Ta4CuGa [#97], Co substitutional on Cu (Co_Cu), 1 in every 4 substituted; r²SCAN+rVV10; DOS within ~0.4 eV of E_F 0.700 states/eV per atom
ordered LaPt2Ge0.5Si1.5 [#115], neutral vacancy on the Pt sublattice (V_Pt) (site 2 of 3), supercell size: 30 atoms; r²SCAN+SOC; DOS within ~0.4 eV of E_F 0.433 states/eV per atom
CaTaAs2 [#166], La substitutional on Ca (La_Ca), 1 in every 7 substituted; DFT-r2SCAN; DOS within ~0.4 eV of E_F 0.432 states/eV per atom
Ca2Cr3O8 [#12]; r²SCAN+rVV10; DOS within ~0.4 eV of E_F 0.333 states/eV per atom; electron spin polarization in an energy window around E_F 100 %; maximum site-projected spin moment 1.950 μ_B
ScNi2Zn10 [#2]; DFT-HSE06; DOS within ~0.4 eV of E_F 0.322 states/eV per atom
Sc5Te4 [#87], neutral interstitial He (He_i), supercell size: 27 atoms; mBEEF; DOS within ~0.4 eV of E_F 0.983 states/eV per atom
Y3Pd12Bi [#123]; HISS; DOS within ~0.4 eV of E_F 0.213 states/eV per atom
Pd2SbTe3 [P-3], Bi substituting for Sb, 1 in 6; HSE12; DOS within ~0.4 eV of E_F 0.346 states/eV per atom
MnFe4Pt3Ni4 [#47]; DFT-r2SCAN; DOS within ~0.4 eV of E_F 0.592 states/eV per atom; electron spin polarization in an energy window around E_F -54.52 %; maximum site-projected spin moment 3.908 μ_B
Ti5Mo5Ge3Si3 [#8], Mn substitutional on Ti (Mn_Ti) (next to 2 Ge, 2 Mo, 3 Si and 4 Ti), 1 in every 10 substituted; HSE12s; DOS within ~0.4 eV of E_F 0.388 states/eV per atom; electron spin polarization in an energy window around E_F 3.30 %; net spin magnetization integrated over the cell 4.209 μ_B; maximum site-projected spin moment 4.234 μ_B
SrAuAg [#62]; SG4 (remark: doubtful); DOS within ~0.4 eV of E_F 0.374 states/eV per atom
Fe2CoPtNi8 [#10]; DFT-r2SCAN; DOS within ~0.4 eV of E_F 0.813 states/eV per atom; electron spin polarization in an energy window around E_F -61.30 %; maximum site-projected spin moment 3.072 μ_B
Hf2TaS4Se2 [#164]; HSE06+D3(BJ); DOS within ~0.4 eV of E_F 0.241 states/eV per atom
Nb4WCr3N4 [#99], neutral vacancy on the Nb sublattice (V_Nb) (site 2 of 4), supercell size: 48 atoms; DFT-HSE06; DOS within ~0.4 eV of E_F 0.296 states/eV per atom
Sb2NiCS2 [#8]; DFT-PBEsol; DOS within ~0.4 eV of E_F 0.528 states/eV per atom
GdAgCu4 [#216], Li substitutional on Cu (Li_Cu), 1 in every 16 substituted; PBEsol+SOC; DOS within ~0.4 eV of E_F 0.503 states/eV per atom; net spin magnetization integrated over the cell 28.57 μ_B; maximum site-projected spin moment 6.786 μ_B; largest absolute orbital contribution to an atom's magnetic moment 0.036 μ_B
Mg3Al13 [#38], neutral vacancy on the Al sublattice (V_Al) (site 7 of 7), supercell size: 32 atoms; DFT-r2SCAN (remark: doubtful: the k-mesh, or the interpolation on it, may be too coarse); DOS within ~0.4 eV of E_F 0.349 states/eV per atom
CoPtNi2 [#139], Fe substitutional on Co (Fe_Co), 1 in every 8 substituted; DFT-HSE06; DOS within ~0.4 eV of E_F 0.282 states/eV per atom; electron spin polarization in an energy window around E_F -29.59 %; net spin magnetization integrated over the cell 36.61 μ_B; maximum site-projected spin moment 3.588 μ_B
IrNi2CuAl4 [#25], neutral vacancy on the Ir sublattice (V_Ir) (next to 8 Al, 3 Cu and 3 Ir), supercell size: 32 atoms; DFT-r2SCAN; DOS within ~0.4 eV of E_F 0.323 states/eV per atom
HfRhAs [#62], Ga substitutional on As (Ga_As), 1 in every 8 substituted; DFT-r2SCAN; DOS within ~0.4 eV of E_F 0.395 states/eV per atom
Mg3Y3IrPt2 [#157], neutral vacancy on the Mg sublattice (V_Mg), supercell size: 27 atoms; DFT-HSE06; DOS within ~0.4 eV of E_F 0.526 states/eV per atom
Co3AgCu3 [P63mc], Mn substituting for Cu (site 1 of 3), 16.7% Mn; DFT (LDA); DOS within ~0.4 eV of E_F 0.852 states/eV per atom; electron spin polarization in an energy window around E_F -34.33 %; net spin magnetization integrated over the cell 7.929 μ_B; maximum site-projected spin moment 1.665 μ_B
AgGa2Al5 [#12], Pt substitutional on Ag (Pt_Ag), 1 in every 4 substituted; DFT-HSE06; DOS within ~0.4 eV of E_F 0.301 states/eV per atom
ZrIrRhIn [I-4m2]; HSE12s; DOS within ~0.4 eV of E_F 0.204 states/eV per atom
Ni3Sb [#139], neutral vacancy on the Sb sublattice (V_Sb), supercell size: 32 atoms; DFT (LDA); DOS within ~0.4 eV of E_F 1.218 states/eV per atom
Pt5Se8Te2 [P-1], Cl substituting for Se (site 1 of 4), 1 in 16; HSE06+D3(BJ); DOS within ~0.4 eV of E_F 0.198 states/eV per atom
ordered SrNi2Mg1.5Zn1.5 [#65]; AM05; DOS within ~0.4 eV of E_F 0.519 states/eV per atom
Zr2CoNiSb2 [#43], Rh substitutional on Co (Rh_Co), 1 in every 4 substituted; HSE12s; DOS within ~0.4 eV of E_F 0.341 states/eV per atom
ScHfPd6 [P4/mmm], Au substituting for Pd (next to 4 Hf and 8 Pd), 1 in 24; DFT-PBEsol (remark: doubtful: the average over energy may be far from the value at the Fermi level itself, and can even change the other way); DOS within ~0.4 eV of E_F 0.245 states/eV per atom
Zr5Sb3S [#193], Mo substitutional on Sb (Mo_Sb), 1 in every 12 substituted; DFT-PBEsol; DOS within ~0.4 eV of E_F 0.596 states/eV per atom
BaPd4B [#62], Ag substitutional on Pd (Ag_Pd) (11-fold site), 1 in every 16 substituted; DFT-PBEsol; DOS within ~0.4 eV of E_F 0.304 states/eV per atom
Sc12InAl3 [P4/mmm], Cd substituting for Al (site 2 of 2), 1 in 6; DFT-PBEsol; DOS within ~0.4 eV of E_F 1.327 states/eV per atom